Simulation summary

formula & symmetry & system & functional & remark & result \\
\hline
clean W(110) vs. amorphous SiO$_{2}$ with 4.1 OH/nm² & - & initial uptake of (2,4-dimethylpentadienyl)(ethylcyclopentadienyl)ruthenium with no inhibitor, precursor supplied at 10 Pa & transition-state theory on r2SCAN+rVV10 (no better than guessing on published processes) & this method missed its lab check on sticking probabilities; first steps on ideal surfaces, not a film's selectivity; one patch of a glass that a learned potential made; the slab has a lower form; this approach missed its lab check on selectivity; uptake on SiO2 is rough; uptake on W(110) may be too high & log10 of the uptake rate ratio of W(110) to SiO$_{2}$ at 250 °C 7.1; log10 of the uptake rate ratio of W(110) to SiO$_{2}$ at 350 °C 5.8 \\
As$_{2}$BaCu$_{2}$ & I4/mmm & at the r2SCAN equilibrium geometry & LAK & - & a-axis ρ₀λ figure of merit in the constant-mean-free-path approximation 13.1 ×10⁻¹⁶ Ω m²; resistivity–mean free path product for transport along c, constant-λ approximation 24.3 ×10⁻¹⁶ Ω m²; resistivity-mean free path product ρλ in the constant-λ approximation (from the orientationally averaged conductivity) 15.4 ×10⁻¹⁶ Ω m² \\
monoclinic zirconium dioxide & P2$_{1}$/c & F on the O site (F$_\text{O}$), charge 0, spin 1/2, on the O site with 3 Zr at a mean 2.09 Å, about C1 symmetry, nucleus: Zr with 7 O at 2.06 to 2.25 Å, 3.41 Å from the atom with the most spin & DD-PBE0 on HSE06 geometries & not checked against measurements & quadrupolar coupling constant of ⁹¹Zr -26.1 MHz \\
bare Cu(111) & - & tetrakis(dimethylamido)hafnium adsorbed on a full inhibitor layer of iodoethane (bound by EtI → C2H5* + I*; 2.7 per nm²), less one molecule per cell,, 1.48 nm² cell & optB88-vdW//r2SCAN+rVV10 & not checked against measurements & energy of molecular adsorption, with negative values meaning bound -1.22 eV \\
alpha-quartz silicon dioxide & - & Ir on the Si site (Ir$_\text{Si}$), charge +2, spin 1/2, about C2 symmetry, nucleus: O with 2 Si at 1.59 to 1.64 Å, 3.36 Å from the atom with the most spin, mean of 2 alike & HSE06 & - & ¹⁷O isotropic hyperfine coupling constant -0.39 MHz; A$_{dip}$(¹⁷O) (A∥ = A$_{iso}$ + 2A_dip) -1.39 MHz; oxygen-17 quadrupole coupling constant (QCC) -5.23 MHz; quadrupole asymmetry parameter 0.18; Voronoi atomic spin population ρ 0.006 electrons; PAW-sphere p spin population of the atom 0.005 electrons \\
amorphous HfO$_{2}$ with 6.7 OH/nm² & - & reaction Hf(NMe2)4 → HfC8H24N4(H)* (in which the surface's O-H bond parts, with what it took from the surface in brackets; Hf(NMe2)4 = tetrakis(dimethylamido)hafnium) at a full inhibitor layer of hexanethiol (bound by HexSH + OH* → C6H13S* + H2O; 4.2 per nm²), less one molecule per cell,, surface cell area 1.19 nm² & HSE06-D3(BJ)//r2SCAN+rVV10 & not checked against measurements; one patch of a glass that a learned potential made; the reference layer relaxed to a lower form & E(adsorbed products) − E(separated reactants) -1.07 eV \\
NH$_{2}$ adsorbate layer on the Si termination of C49-TiSi$_{2}$(021) (axis convention a < c < b) & - & supercell area of 1.36 nm² & rev-vdW-DF2 & not checked against measurements & average formation energy per adsorbate with respect to NH$_{3}$ and H$_{2}$ gases, 0.7 adsorbates/nm² -1.39 eV; average formation energy per adsorbate with respect to NH$_{3}$ and H$_{2}$ gases, 3.7 adsorbates/nm² -1.05 eV; average formation energy per adsorbate with respect to NH$_{3}$ and H$_{2}$ gases, 5.2 adsorbates/nm² -0.88 eV; average formation energy per adsorbate with respect to NH$_{3}$ and H$_{2}$ gases, 7.4 adsorbates/nm² -0.73 eV \\
Si(100)-(2×1), with one NH2 and one H on each dimer, and every NH2 on the same side of the row & - & C atom (in C9H24HfN3; bonded to 2 H, N and C; one of 3 alike) of the adsorbed product of the step N-H* + Hf(NEtMe)4 → N-Hf(NEtMe)3* + HNEtMe, coverage 0.85 per nm² & HSE06 ΔSCF on r2SCAN+rVV10 geometries & its lab check passed, but had no case like this; the product may have lower forms & C 1s core-electron binding energy (CEBE) from the adsorbate-free substrate's vacuum level on a scale anchored to one measured line 289.54 eV \\
β-silicon nitride & - & P–H complex (P$_\text{Si}$–H$_\text{i}$), most stable geometry for each charge state & HSE06 & not checked against measurements & lowest principal value of the elastic dipole tensor for q = -2, E$_{F}$ = E$_{VBM}$ (positive = expansive) 5.0 eV; middle principal elastic dipole moment at charge -2, Fermi level at VBM (sign convention: positive expands the crystal) 11.4 eV; largest principal value of the elastic dipole tensor in charge state -2 with the Fermi level at the VBM (positive for lattice expansion) 16.2 eV \\
clean W(110) & - & surface W atom (bonded to H and 10 W, and to S of the adsorbate; 0.1 Å above the adsorbate-free surface's top heavy atom) beside the adsorbed product of the step EtSH → SEt* + H* (EtSH dissociates at a bond to H), adsorbed at a surface density of 0.88 × 10¹⁴ per cm² & RPBE ΔSCF on r2SCAN+rVV10 geometries & its lab check passed, but had no case like this; the product may have lower forms & W 4f7/2 BE (vs. E$_{F}$, one-point calibration to experiment) 31.30 eV; XPS chemical shift of W 4f7/2 from the substrate component -0.09 eV \\
gallium(III) oxide & C2/m & monoclinic β-gallia structure with a > c > b and β = 104°, sheared along [010] on (001), all other stresses zero & r2SCAN & - & volumetric strain at a shear strain of 1.4% 0.0 %; volumetric strain at a shear strain of 3.5% 0.1 %; volumetric strain at a shear strain of 7% 0.3 %; volumetric strain at a shear strain of 8.8% 0.5 %; volumetric strain at a shear strain of 9.4% 0.7 %; volumetric strain at a shear strain of 10.5% 1.0 % \\
structurally distorted (100)-oriented cubic TaN with a bare surface & - & surface Ta atom (bonded to 5 N, and to F and C of the adsorbate; 0.1 Å below the adsorbate-free surface's top heavy atom) beside reacted hexafluorobutadiene (split into C4F2 (on N and Ta) and 4 × F (on Ta)), adsorbed at a surface density of 0.65 × 10¹⁴ per cm² & r2SCAN ΔSCF on r2SCAN+rVV10 geometries & its lab check passed, but had no case like this; the thin slab distorts; the surface is metastable, as it has a lower form; the slab is probably too thin, so it may be 0.4 eV off; other products may be lower & XPS chemical shift of Ta 4f7/2 from the substrate component 1.04 eV; Ta 4f7/2 XPS shift due to initial-state effects, measured from the substrate's own peak 0.95 eV; final-state contribution to the Ta 4f7/2 core-level shift relative to the substrate peak 0.09 eV \\